TiSn3S8 (P-3m1), Sb substituting for S (site 3 of 4), 1 in 24
functional: HSE06+D3(BJ)
remark: doubtful
total magnetization of the cell: 0.000 μB
maximum atom-resolved spin moment: 0.000 μB

CZSiS (Pmn21, #31), chromium-for-silicon substitution, 1 in every 4 substituted
functional: r²SCAN
total magnetization of the cell: 2 μB
maximum atom-resolved spin moment: 2.255 μB

Ti2FeAl3 (P63/mmc), neutral Ti vacancy, 36-atom cell
functional: SOGGA
total magnetization of the cell: 0.005 μB
maximum atom-resolved spin moment: 0.004 μB

CuIrGeS4 (Imma), neutral Ir-on-Ge antisite, 28-atom cell
functional: DFT-LDA
remark: doubtful
total magnetization of the cell: 0.001 μB
maximum atom-resolved spin moment: 0.000 μB

Ba3 Cl2 O5 Tb2 (I4/mmm, #139), lutetium-for-terbium substitution, 1 in every 4 substituted
functional: HISS
total magnetization of the cell: 18 μB
maximum atom-resolved spin moment: 5.853 μB

Al3 B1 Ga2 N6 (R3, #146), neutral boron vacancy, supercell of 48 atoms
functional: optB88-vdW
total magnetization of the cell: 3 μB
maximum atom-resolved spin moment: 0.427 μB

Al1 Cu2 In1 O4 (Pmma, #51), neutral antisite copper on the indium sublattice, supercell of 32 atoms
functional: AK13
total magnetization of the cell: 2 μB
maximum atom-resolved spin moment: 0.730 μB

platinum dinitride (Pa-3, #205), manganese-for-platinum substitution, 1 in every 16 substituted
functional: r2SCAN+rVV10
total magnetization of the cell: 3 μB
maximum atom-resolved spin moment: 3.018 μB